First-principles data

Crystal	Symmetry	System	Functional	Remark	ΔE_sub [eV]
MgYRh	#62	substitutional Al impurity at the Mg site, 1/8 substitution	HSE06	-	-0.84
Ba2LaTaO6	#12	substitutional Pb impurity at the Ta site, 1/4 substitution	MS1	doubtful: it includes the strain energy of another functional's geometry	9.28
Ba2ZrSnO6	#225	substitutional P impurity at the O site, 1/24 substitution	SevenNet-l3i5 (machine-learned potential)	-	6.31
InN	-	substitutional Mn impurity at the In site, 1/18 substitution	PBEsol	-	0.65
HgZnSTe	#3	substitutional Sb impurity at the Te site (next to 1 Hg and 3 Zn), 1/6 substitution	r2SCAN+D3(BJ)	-	1.41
Mg5Pt6Al	#71	substitutional Fe impurity at the Pt site (13-fold site), 1/12 substitution	rev-vdW-DF2	doubtful: it includes the strain energy of another functional's geometry	2.25
Ag2Al	P2/m	Hg substituting for Ag (next to 10 Ag and 2 Al), 1 in 16	r2SCAN+SOC	doubtful: it includes the strain energy of another functional's geometry	0.30
15R-ZnS	R3m	Br substituting for S (site 1 of 5), 1 in 15	PET-MAD-S 1.6 (machine-learned potential)	-	1.11
B1 PbSe	-	substitutional Ca impurity at the Pb site, 1/16 substitution	AM05	doubtful: it includes the strain energy of another functional's geometry	-2.89
Sn5Ge5Si2	P3m1	P substituting for Ge (site 1 of 5), 1 in 15	HSE06	doubtful: it includes the strain energy of another functional's geometry	0.54
HfZr2TiSe8	P3m1	P substituting for Se (site 7 of 8), 1 in 32	PET-MAD-S 1.6+D3(BJ) (machine-learned potential)	-	1.96
Zr2MnIr2CuAl2	#115	substitutional Pt impurity at the Ir site (site 1 of 2), 1/8 substitution	SG4	doubtful: it includes the strain energy of another functional's geometry	-0.12